With optB86b-vdW, we obtain for a 6-layer WSe<sub>2</sub> multilayer stacked AbA BcB CaC AbA CaC AbA from the bottom up (sites lettered from the bottom, anions in capitals) (remark: not checked against measurements) a lattice constant (fixed at the lone layer's) of 3.297 Å, an electrostatic potential step (vacuum above minus below) of -151.8 mV and an out-of-plane 2D polarization (positive upward) of -1.344 pC/m.

With r2SCAN with HSE06 band edges, we obtain for a chromium interstitial (Cr<sub>i</sub>) in gallium phosphide (in the growth that favours it most, with chemical potentials relative to the elements of -0.19 eV for Cr) (remark: a lower state may be missing; not checked against measurements) a formation energy with Fermi level at valence band top (charge +2) of 1.02 eV, a formation energy with Fermi level at valence band top (charge +1) of 1.15 eV, a formation energy with Fermi level at valence band top (charge 0) of 3.15 eV, a formation energy with Fermi level at valence band top (charge -1) of 5.40 eV and a formation energy with Fermi level in mid gap of 2.28 eV.

Calculations on an O atom (bonded to C, and to 3 Ta of the surface) of intact adsorbed HCOOH on bare Ta(110) (coverage 0.81 per nm²) with r2SCAN on r2SCAN+rVV10 geometries yield a Bader charge of O (ground state) of -1.25 e, a Bader charge of O (with the core hole, counting its charge) of -0.79 e and an adsorbate's gain of Bader electrons with the core hole (which overstates the charge transfer) of 0.56.

With HSE06 ΔSCF on r2SCAN+rVV10 geometries, we obtain for a surface Cl atom (bonded to Zn of the adsorbate; 2.7 Å above the adsorbate-free surface's top heavy atom) beside reacted ZnMe2 (split into CH3ClZn (with Cl from the slab, with no bond to the surface) and CH3 (on Si)) on Cl/Si(100)-(2×1) (1 ML, one Cl per dimer atom) (coverage 0.85 per nm²) (remark: its lab check passed, but had no case like this; other products may be lower) a core-level Cl 2p3/2 binding energy (from the vacuum level of the adsorbate-free surface, calibrated to one measured line) of 204.14 eV.

With PBE0-D3(BJ) on r2SCAN+rVV10 geometries, we obtain for the reaction Na-O + NH3 → Na-NH2 + H-O of one molecule with one Na-O bond in amorphous Na2Si2O5 (at one 2.2 Å bond picked for a low transition state and for a low product, with the attacked Na bonded to 3 O, and the leaving O to 1 Si and 2 Na at angles of 87° and 145° to the bond) (remark: not checked against measurements; a learned potential made the glass; other bonds change too; the search is unsure in glasses with a metal; includes a lasting rearrangement of the glass) an energy of the molecule beside the bond before it reacts (relative to the free gas and the empty glass) of -0.64 eV.

Calculations on TiF<sub>4</sub>* + Si* → TiF<sub>3</sub>* + SiF* on the Si/Ti-terminated Ti<sub>5</sub>Si<sub>3</sub>(0001) surface with RPBE//rev-vdW-DF2 (remark: the program warned about an electronic state; a lower path, on which other bonds change too, may exist) yield an activation barrier from the separately adsorbed reactants of 1.29 eV.

Calculations on a Zn atom (neighbours O at 1.94, 1.97, 2.01 and 2.05 Å; nearest metal In at 2.96 Å; 4.78 Å from the defect) at an O vacancy with two H 2.4 and 2.7 Å away (charge +1; as H2; the missing O was bonded to 1 In, 1 Ga and 1 Zn; the metals nearest to the vacant site are Ga at 2.0 Å, Zn at 2.0 Å, In at 2.9 Å, Ga at 3.1 Å and Ga at 3.2 Å) in amorphous mixed oxide of indium, gallium and zinc in the atomic proportions 1:2:1 with HSE06 on r2SCAN geometries (remark: not checked against measurements; a learned potential made the glass; the isotropic part lacks core polarization; this form is never the stable one in HSE06) yield an isotropic ⁶⁷Zn hyperfine coupling of 10.8 MHz, a principal ⁶⁷Zn hyperfine value (smallest in size) of 10.2 MHz, a principal ⁶⁷Zn hyperfine value (middle in size) of 10.5 MHz and a principal ⁶⁷Zn hyperfine value (largest in size) of 11.8 MHz.

With transition-state theory with Eckart tunneling on ωB97M-V//ωB97X-D3(BJ), we obtain for the gas-phase protolysis WH(NH2)Cp2 + NH3 → W(NH2)2Cp2 + H2 (remark: this method missed its lab check on rates) a log10 of the rate constant in cm³ molecule⁻¹ s⁻¹ (100 °C, high-pressure limit) of -38.4, a log10 of the rate constant in cm³ molecule⁻¹ s⁻¹ (200 °C, high-pressure limit) of -33.2, a log10 of the rate constant in cm³ molecule⁻¹ s⁻¹ (300 °C, high-pressure limit) of -29.8 and a log10 of the rate constant in cm³ molecule⁻¹ s⁻¹ (400 °C, high-pressure limit) of -27.3.

Calculations on the aqueous conversion of [FeCl3(OH)(H2O)]⁻ (trigonal bipyramidal, sextet) to [FeCl3(OH)]⁻ (tetrahedral, sextet) (balanced by liquid water) with LC-ωPBE-D3(BJ)/SMD//B3LYP-D4 with no outer waters (remark: not checked against measurements) yield a standard Gibbs energy change at 25 °C of -25.3 kJ/mol.

With transition-state theory on r2SCAN+rVV10, we obtain for the reaction H2O → OH* + H* (dissociative adsorption) on Re(0001) clean surface (1.05 nm² cell) (remark: this method missed its lab check on barriers) a log10 of the rate constant of crossing the barrier in s⁻¹ (from the adsorbed state, 300 °C) of 7.1 and a log10 of the rate constant of crossing the barrier in s⁻¹ (from the adsorbed state, 400 °C) of 7.8.

Calculations on the etch step (*Ge)(*GeH)2Ge(OH) + H2O(g) → (*Ge)(*GeH)Ge(OH)2 + *GeH2 (H2O breaking the Ge-Ge chain bond) on Ge(110) surface with each topmost Ge atom bonded to one H atom (1.36 nm² cell) with rev-vdW-DF2//r2SCAN+rVV10 (remark: not checked against measurements) yield an adsorption energy before reaction (negative if bound) of -0.35 eV and a reaction energy (from the separated reactants to the product) of 0.93 eV.

Calculations on a threefold-coordinated Si atom with one dangling bond and three Si neighbours, near the interface between HfO<sub>2</sub> and Si(001) (0.7 Å into the Si from interface 2, the lower (001) face of Si against HfO2, total charge 0, reaction: Si-H + H2O → Si-OH + H2) with r2SCAN meta-GGA (remark: one path at one site in one model; an end point may not be fully relaxed; the path dips below its end; not checked against measurements) yield a reaction energy (final less initial state) of -0.78 eV.

With RPBE on rescaled r2SCAN geometries, we obtain for the Ru-Cl complex formed by replacing two Mo atoms with one Ru and one Cl in molybdenum [Im-3m, No. 229] (108-site supercell, 3.06 Å apart, on lattice sites 2.73 Å apart, sharing no host neighbours) (remark: the same calculation in r2SCAN missed its lab check on indium's pairs in Cu and Ag) a binding energy (positive if they attract) of 0.320 eV.

With HSE06 on r2SCAN geometries, we obtain for an In atom (neighbours O at 2.03, 2.12, 2.20, 2.22 and 2.25 Å; nearest metal Zn at 3.14 Å; 2.03 Å from the defect) at an O vacancy with one H 2.4 Å away (charge 0; as H on metal; the missing O was bonded to 2 In, 1 Ga and 1 Zn; the metals nearest to the vacant site are In at 2.0 Å, In at 2.0 Å, In at 2.6 Å, In at 3.3 Å and Ga at 3.5 Å) in amorphous mixed oxide of indium, gallium and zinc in the atomic proportions 5:1:3 (remark: not checked against measurements; a learned potential made the glass; the structure isn't a minimum in HSE06; it may ionize in a larger cell; this method's Ga and In couplings were 30 to 70% too small in two measured radicals; the isotropic part lacks core polarization; this form is never the stable one in HSE06) an isotropic ¹¹⁵In hyperfine coupling of 1007 MHz, a principal ¹¹⁵In hyperfine value (smallest in size) of 970 MHz, a principal ¹¹⁵In hyperfine value (middle in size) of 972 MHz and a principal ¹¹⁵In hyperfine value (largest in size) of 1079 MHz.

Calculations on an M-phase (P21/c) ZrO<sub>2</sub> (111) film with 6 layers of metal ions and vacuum on both sides (bare, doped with 1 Sr for Zr and 1 O vacancy per 49 Å² cell, dopants in the outermost cation layer) with r2SCAN on r2SCAN+rVV10 geometries (remark: the same calculation in r2SCAN+rVV10 missed its lab check) yield a segregation energy from the film's middle (negative if favorable) of -1.947 eV per Sr.

With rev-vdW-DF2, we obtain for the reaction Ni(EtCp)2* → Ni(EtCp)* + (EtCp)* on Ni/Si-terminated NiSi(111) precovered with 3.9 CH3 per nm² (1.54 nm² cell) (remark: a lower path may have been missed; DFT didn't follow the whole path) a Ni-C distance in the transition state (breaking bond) of 2.27 Å, a magnitude of the transition state's imaginary frequency (rigid slab) of 34 cm-1, a net Bader charge on the adsorbate in the transition state of -1.56 e and a zero-point correction to the forward barrier of -0.06 eV.